transition-state theory on RPBE with PBEsol's prefactor gives a single Ir atom adsorbed at a close-packed step of Rh(100) (remark: the same calculation in r2SCAN+rVV10 missed its lab check on barriers) a rate per path of hopping along the step's foot (25 °C) of 0.023 s⁻¹, a rate per path of hopping along the step's foot (100 °C) of 16 s⁻¹, a rate per path of hopping along the step's foot (250 °C) of 29000 s⁻¹ and a rate per path of hopping along the step's foot (400 °C) of 1.8e+06 s⁻¹.

transition-state theory on RPBE with r2SCAN+rVV10's prefactor gives a single Ir adatom at an Zn-substituted A-type step of Ir(111), with every second edge atom replaced by Zn (remark: the same calculation in r2SCAN+rVV10 missed its lab check on barriers; the adatom is metastable, as it's lower once it enters or rearranges the surface; the added element's arrangement is assumed) a rate per path of hopping along the step's foot (25 °C) of 4.9e-10 s⁻¹, a rate per path of hopping along the step's foot (100 °C) of 1.3e-05 s⁻¹, a rate per path of hopping along the step's foot (250 °C) of 1.4 s⁻¹ and a rate per path of hopping along the step's foot (400 °C) of 830 s⁻¹.

transition-state theory on PBEsol gives a single Cu adatom at an A step (with a square microfacet), with Ru in every second site of its edge, of Cu(111) (remark: the same calculation in r2SCAN+rVV10 missed its lab check on barriers; the added element's arrangement is assumed) a rate per path of hopping along the step's foot (25 °C) of 110000 s⁻¹, a rate per path of hopping along the step's foot (100 °C) of 3.6e+06 s⁻¹, a rate per path of hopping along the step's foot (250 °C) of 2e+08 s⁻¹ and a rate per path of hopping along the step's foot (400 °C) of 1.8e+09 s⁻¹.